{"formula": "reaction Mo((CH3)3CN)2(N(CH3)2)2(NH3)* → Mo((CH3)3CN)2(N(CH3)2)2(NH2)* + H* on Mo/N-terminated β-Mo2N(001)", "xc": "optB88-vdW//rev-vdW-DF2", "remark": "this method puts whole depositions too far uphill; the program warned about an electronic state", "reaction energy (each species adsorbed separately) [eV]": 0.08}
{"formula": "ordered Hf₀.₅Zr₀.₅O₂", "sg": "Pc", "case": "Al_Hf–N_O, orthorhombic (polar), (001) planes occupied alternately by Hf and Zr, defect charge +3, O site with CN = 3, C1 local symmetry", "xc": "HSE06 at r2SCAN's lattice", "mean distance from N to 2 O neighbours (for the defect's N) [Å]": 1.328, "mean distance from Al to 3 O neighbours (for the defect's Al) [Å]": 1.825}
{"formula": "InGaZnO4 (R3m) with I on 2.78% of the O sites (1.4×10²¹ cm⁻³)", "case": "crystal with Ga and Zn in separate layers, periodic array of neutral dopants, site beside 1 Ga and 3 Zn, at the undoped r2SCAN lattice, no spin-orbit coupling", "xc": "r2SCAN meta-GGA", "remark": "not checked against measurements; the valence band edge is ill-defined", "shift on doping of the lowest level into which the valence band edge splits [eV]": -0.316, "spectral weight of the lowest level into which the valence band edge splits [%]": 32, "shift on doping of the second-lowest level into which the valence band edge splits [eV]": 0.025, "spectral weight of the second-lowest level into which the valence band edge splits [%]": 44}
{"formula": "gaseous InCl2(NMe2)", "case": "name: dichloro(dimethylamido)indium", "xc": "G0W0@ωB97X-D3(BJ)//ωB97X-D3(BJ)", "remark": "not checked against measurements", "binding energy of occupied level 8 (counted from the highest, with levels of like energy grouped) [eV]": 14.2, "binding energy of occupied level 9 (counted from the highest, with levels of like energy grouped) [eV]": 14.4, "binding energy of occupied level 10 (counted from the highest, with levels of like energy grouped) [eV]": 15.5, "binding energy of occupied level 11 (counted from the highest, with levels of like energy grouped) [eV]": 15.8, "binding energy of occupied level 12 (counted from the highest, with levels of like energy grouped) [eV]": 16.5, "binding energy of occupied level 13 (counted from the highest, with levels of like energy grouped) [eV]": 20.3}
{"formula": "m-HfO₂", "case": "Ba_Hf–W_Hf, charge +1, spin 1/2, about C1 symmetry, nucleus: W with 7 O at 1.79 to 2.25 Å, part of the defect, 4.68 Å from the atom with the most spin", "xc": "DD-PBE0 on HSE06 geometries", "remark": "a lower, rearranged state exists", "net spin on the atom (in its Voronoi cell) [electrons]": 0.000}
{"formula": "Pca21 ZrO₂ with N replacing 1.56% of the anions and H replacing 1.56% of the anions", "case": "fully relaxed (zero stress), Zr₃₂O₆₂NH supercell, single ferroelectric domain, Voigt axes 1 ∥ long lattice vector and 3 ∥ P counted from fluorite", "xc": "DFT (PBEsol)", "remark": "not checked against measurements", "elastic constant C44 [GPa]": 80, "elastic constant C55 [GPa]": 84, "elastic constant C66 [GPa]": 117}
{"formula": "Si(111), with one OH on each top Si atom", "case": "ordered monolayer of the silanetriol C4H12O3Si (O-H* + R-Si(OH)3 → O-Si(OH)2R* + H2O, R = butyl), 3.13 molecules/nm², 2 per cell", "xc": "optB88-vdW on rev-vdW-DF2 geometries", "remark": "this kind of calculation missed its lab check; such changes were mostly too negative; the silanes aren't cross-linked", "change in work function on coating (the step in the vacuum level, with no band bending) [eV]": 0.73}
{"formula": "hydroxylated monoclinic ZrO₂ (1̄11) facet with 4.5 μ-OH groups per nm²", "case": "C atom (in C6H18N3Ti; bonded to 3 H and N; one of 6 alike) of the adsorbed product of the step O-H* + Ti(NMe2)4 → O-Ti(NMe2)3* + HNMe2, surface concentration Γ = 0.75 nm⁻²", "xc": "HSE06 ΔSCF on r2SCAN+rVV10 geometries", "remark": "its lab check passed, but had no case like this; the product may have lower forms", "core-level C 1s binding energy (from the vacuum level of the adsorbate-free surface, calibrated to one measured line) [eV]": 290.01}
{"formula": "p(2×2) asymmetric-dimer phase of clean Si₀.₅Ge₀.₅(100)", "case": "N atom (in C2H6N; bonded to 2 C, and to Si of the surface) of reacted Sn(NMe2)4 (split into C6H18N3Sn (on Ge and Si) and C2H6N (on Si)), surface concentration Γ = 0.82 nm⁻²", "xc": "r2SCAN+rVV10", "remark": "one random arrangement of the alloy; other products may be lower", "shortest bond length N-C [Å]": 1.45, "longest bond length N-C [Å]": 1.46, "bond length N-Si (to the surface) [Å]": 1.74, "height above the adsorbate-free surface's top heavy atom [Å]": 1.2}
{"formula": "α-quartz SiO₂(0001) with a surface concentration of geminal silanols of 9.7 × 10¹⁴ cm⁻²", "case": "ordered monolayer of the aminosilane C15H36N2Si (O-H* + R-SiMe2(NMe2) → O-SiMe2R* + HNMe2, R = 11-aminoundecyl), 3.25 molecules/nm², 2 per cell", "xc": "rev-vdW-DF2", "remark": "not checked against measurements", "reaction energy per molecule (from the uncoated surface and the gas, negative if favourable) [eV]": -0.92, "reaction energy per area (from the uncoated surface and the gas, negative if favourable) [eV/nm²]": -3.0}
{"formula": "breaking of the germanium-germanium bond in Ge(GeH₃)(OH)₂-GeH₃ (a molecular model of germanium) by the OH⁻ ion in water", "case": "with 4 extra explicit water molecules and 1 M etchant, via an associative route", "xc": "ωB97M-V/C-PCM//B3LYP-D4", "remark": "this method missed its lab check; ωB97M-V's barriers for Ge and SiGe are far above those from measured etch rates", "Gibbs energy barrier at 25 °C (largest rise from the reactants or any minimum reached first) [kJ/mol]": 54.5, "log10 of the Eyring rate per bond in s⁻¹ (25 °C, 1 mol/L of etchant)": 3.2}
{"formula": "Cl-covered Pd(111) at a coverage of 5.1 Cl atoms/nm², starting from the clean surface", "case": "removal of one surface atom as Pd(g), surface unit cell of 0.79 nm²", "xc": "r2SCAN+rVV10", "remark": "not checked against measurements; an upper bound; its electronic state is in doubt; r2SCAN+rVV10's magnetism here may be an artefact", "removal energy (at the easiest site found, with any ligands taken from the surface) [eV]": 5.14}